hexagonal CuV3N2 (P-6m2) / DFT (r2SCAN) / ΔHf: -0.8 eV/atom
monoclinic Cu2SiS3(010) surface, slab: large / the study of adsorption in HSE06 (starting from r2SCAN's structures) (remark: at this coverage) / HSE06 ΔE_ads(H): 0.19 eV
monoclinic YTa3O9 (P2_1/m) / hybrid DFT (HSE06) / calculated Eg^dir: 5.09 eV / calculated band-gap energy (incl. SOC): 4.89 eV
CaSn (Cmcm) / DFT (r2SCAN) / total magnetic moment per atom: 0.0 μB per atom
tetragonal Mo3C (P4/nmm) / DFT-PBEsol / mean atomic volume: 13 Å^3/atom
triclinic Zr24IrO47 (P1) / DFT (r2SCAN) / ΔHf: -3.6 eV/atom
InGaTe2 (R3m) / the study of doping limits (r2SCAN+rVV10, against HSE06's band edges) / p-type pinning level E_pin − E_VBM: -0.92 eV / CBM energy minus n-type Fermi-level pinning energy: -0.21 eV
monoclinic BaLu2Hf4S12 (C2/m) / r2SCAN+rVV10 / ΔHf: -2.0 eV/atom
monoclinic Y4In2Se7 (C2/m) / r2SCAN+rVV10 / crystal density: 5.15 g/cm^3 / E_hull (compound itself excluded from the hull): 20 meV atom⁻¹ / cohesive energy of the solid: 4.96 eV/atom
orthorhombic Na2TaNbTe4(010) surface (Pmmn) / r2SCAN+rVV10 (remark: may be polar) / surface energy γ: 0.8 J/m2
rhombohedral WMo2C2O2(0001) surface (R-3m) / DFT (r2SCAN) / surface energy γ: 10.2 J/m2
tetragonal YSc2CdN (P4/mmm) / DFT (r2SCAN) / total magnetic moment per atom: 0.0 μB per atom
cubic CuZn6AlSe8 (F-43m) / r2SCAN+rVV10 / bulk modulus B: 68 GPa
rhombohedral SO3 (R-3c) / evGW0 from r2SCAN / smallest direct gap from eigenvalue self-consistent GW0: 4.17 eV
TlAlW2O8 (P-3m1) / hybrid DFT (HSE06) / calculated band gap: 5.9 eV
monoclinic RuSbS (P2_1/c) / a fit to the RPA's screening (on r2SCAN's bands) / range-separation parameter of the model dielectric function: 1.39 Å⁻¹